First-principles data

Q: What does rev-vdW-DF2//r2SCAN+rVV10 give for cubic TaN(100) + 2.6 H/nm² (adsorbed on the bare surface) (0.77 nm² surface cell) (remark: r2SCAN+rVV10's magnetism here may be an artefact; the starting surface has a lower form)?
A: The Φ is 4.36 eV and the work function change upon surface modification is 0.84 eV.

Q: What does rev-vdW-DF2//r2SCAN+rVV10 give for the Au(100) surface carrying 3.0 adsorbed chlorine atoms per nm², with no termination before adsorption (1.34 nm² surface cell) (remark: r2SCAN+rVV10 missed its lab check on level shifts)?
A: The Φ is 5.91 eV and the work function change upon surface modification is 0.61 eV.

Q: What does rev-vdW-DF2 give for an adlayer of NiCp on Al-terminated Ni2Al3(10-11) (surface cell area 1.21 nm²) (remark: a forced packing, past saturation)?
A: The work function at an adsorbate density of 5.0 nm⁻² is 4.22 eV and the mean net charge per adsorbate from Bader analysis, coverage 5.0 per nm² is -1.45 e.

Q: What does RPBE on rescaled r2SCAN geometries give for a freestanding 0.62 nm (110) film of Al2Sc in Fd-3m, cubic (5 atomic layers, symmetric Al termination) (remark: this method missed its lab check on elements' work functions)?
A: The work function Φ is 4.42 eV.

Q: What does rev-vdW-DF2//r2SCAN+rVV10 give for the Ag(111) surface carrying 10.4 adsorbed nitrogen atoms per nm², with no termination before adsorption (0.86 nm² surface cell) (remark: a rebuilt layer, which a real surface needn't reach; r2SCAN+rVV10 missed its lab check on level shifts)?
A: The Φ is 6.09 eV and the work function change upon surface modification is 1.35 eV.

Task: estimate the rev-vdW-DF2//r2SCAN+rVV10 result for the Mo(100) surface carrying 1.3 adsorbed bromine atoms per nm², with no termination before adsorption (0.79 nm² surface cell) (remark: a rebuilt layer, which a real surface needn't reach; r2SCAN+rVV10 missed its lab check on level shifts; r2SCAN+rVV10's magnetism here may be an artefact).
Answer: Φ 4.32 eV and work function change upon surface modification -0.04 eV

Task: estimate the r2SCAN result for an isolated [110] nanowire with a diameter of 0.63 nm, made of Ru2Al3 in I4/mmm, tetragonal (10 atoms per unit cell, composition Al6Ru4) (remark: this method missed its lab check on elements' work functions; magnetic here, unlike the bulk, perhaps spuriously).
Answer: work function Φ 4.36 eV

Task: estimate the r2SCAN result for a freestanding 0.65 nm (11-20) film of MoP in P-6m2, hexagonal (4 atomic layers thick, top surface covered by an ordered fluorine overlayer at 5.6 atoms nm⁻²) (remark: this method missed its lab check on elements' work functions).
Answer: average work function of the top and bottom surfaces 5.43 eV

Q: What does r2SCAN give for a freestanding 1.43 nm (110) film of ScAl in Pm-3m, cubic (number of atomic layers N = 6) (remark: this method missed its lab check on elements' work functions)?
A: The work function Φ is 3.59 eV.

Task: estimate the rev-vdW-DF2 result for an adlayer of dmap on Al-terminated NiAl(100) (1.49 nm² cell, dmap: 1-dimethylamino-2-propoxide).
Answer: work function at an adsorbate density of 0.7 nm⁻² 3.23 eV, mean net charge per adsorbate from Bader analysis, coverage 0.7 per nm² -1.09 e, work function at an adsorbate density of 1.3 nm⁻² 2.50 eV, mean net charge per adsorbate from Bader analysis, coverage 1.3 per nm² -1.14 e, work function at an adsorbate density of 2.0 nm⁻² 2.20 eV and mean net charge per adsorbate from Bader analysis, coverage 2.0 per nm² -1.09 e

Q: What does PBEsol on rescaled r2SCAN geometries give for a freestanding 1.07 nm (10-11) film of VSi2 in P6222, hexagonal (23 atomic layers, symmetric Si termination, as-cut d12 = 0.60 Å to the subsurface Si layer) (remark: this method missed its lab check on elements' work functions)?
A: The work function Φ is 5.06 eV.